{"formula": "GeS(100)/LiCl(100) interface", "xc": "r2SCAN+rVV10 with HSE06 band edges", "VBM of GeS relative to LiCl [eV]": 2.59, "CBM of GeS relative to LiCl [eV]": -3.61}
{"formula": "Fd-3m ZnGa2O4(110) on Fd-3m MgAl2O4(110)", "xc": "r2SCAN+rVV10 with HSE06 band edges", "VBM of ZnGa2O4 relative to MgAl2O4 [eV]": 0.261, "CBM of ZnGa2O4 relative to MgAl2O4 [eV]": -2.59}
{"formula": "R-3c LaAlO3(0001) on R-3 La4Ti3O12(0001)", "xc": "r2SCAN+rVV10 with HSE06 band edges", "VBM of LaAlO3 relative to La4Ti3O12 [eV]": -0.817, "CBM of LaAlO3 relative to La4Ti3O12 [eV]": -0.0689}
{"formula": "Pca21 HfO2(110) on I-42d CuGaS2(110)", "xc": "r2SCAN+rVV10 with HSE06 band edges", "VBM of HfO2 relative to CuGaS2 [eV]": -2.61, "CBM of HfO2 relative to CuGaS2 [eV]": 1.25}
{"formula": "HoAuSn(110)/GaP(110) interface", "xc": "r2SCAN+rVV10 with HSE06 band edges", "remark": "4f levels left out", "VBM of HoAuSn relative to GaP [eV]": 0.848, "CBM of HoAuSn relative to GaP [eV]": -1.32}
{"formula": "Mg2Si(111)/La3TaO7(110) interface", "xc": "r2SCAN+rVV10 with HSE06 band edges", "VBM of Mg2Si relative to La3TaO7 [eV]": 3.41, "CBM of Mg2Si relative to La3TaO7 [eV]": -0.982}
{"formula": "I41/amd HfSiO4(101) on F-43m AlP(110)", "xc": "r2SCAN+rVV10 with HSE06 band edges", "VBM of HfSiO4 relative to AlP [eV]": -2.27, "CBM of HfSiO4 relative to AlP [eV]": 2.75}
{"formula": "MnO(100)/ZrSiO4(110) interface", "xc": "r2SCAN+rVV10 with HSE06 band edges", "VBM of MnO relative to ZrSiO4 [eV]": 3.39, "CBM of MnO relative to ZrSiO4 [eV]": -0.0879}